Simulation summary

| Compound | Symmetry | System | Functional | Remark | Defect formation energy [eV] |
|---|---|---|---|---|---|
| BiSbSeTe2 | - | neutral Sb-on-Bi antisite in a sheet, 35-atom cell, from the pure elements | WC | doubtful: it includes the strain energy of another functional's geometry | 0.26 |
| monoclinic ordered Cd$_{0.6}$Zn$_{0.4}$S | Cm | neutral H$_{i}$, 30-atom cell, from the pure elements | WC | doubtful: it includes the strain energy of another functional's geometry | 1.90 |
| trigonal ordered W$_{0.5}$Mo$_{0.5}$Se$_{0.5}$Te$_{1.5}$ | P3m1 | neutral Se$_{W}$, 24-atom cell, from the pure elements | MACE-MPA-0 (machine-learned potential) | doubtful: it includes the strain energy of another functional's geometry | 2.41 |
| trigonal ordered WSe$_{0.25}$Te$_{1.75}$ | P3m1 | neutral Va$_{W}$ (site 4 of 4), 36-atom cell, from the pure elements | r2SCAN+rVV10 | doubtful: it includes the strain energy of another functional's geometry | 2.99 |